Simulation summary

Task: estimate the DFT (PBEsol) result for RuGa₂ in Fddd.
Answer: volume 13.9 Å³ per atom

Task: estimate the PET-OMAD-S (machine-learned potential) result for ordered In₀.₇₅Ga₀.₂₅P in P4̄3m.
Answer: volume 24.0 Å³ per atom

Task: estimate the PET-MAD-S 1.6+D3(BJ) (machine-learned potential) result for Bi4TeSe5 in Cm.
Answer: volume 29.8 Å³ per atom

Task: estimate the hybrid DFT (HSE06) result for Ir₂CoNiGe₈ in I4/mmm.
Answer: volume 15.9 Å³ per atom

Q: What does DFT (PBEsol) give for Ag₃SnF₇ in Cm (at a pressure of 2 GPa)?
A: The volume is 13.5 Å³ per atom.

Task: estimate the MACE-MPA-0 (machine-learned potential) result for LaAuGa3 in I4mm.
Answer: volume 21.2 Å³ per atom

Task: estimate the DFT (LDA) result for IrAl₅ in Pmmm.
Answer: volume 14.6 Å³ per atom

Q: What does r2SCAN+SOC give for Pd₇Sb in Fm3̄m?
A: The volume is 15.5 Å³ per atom.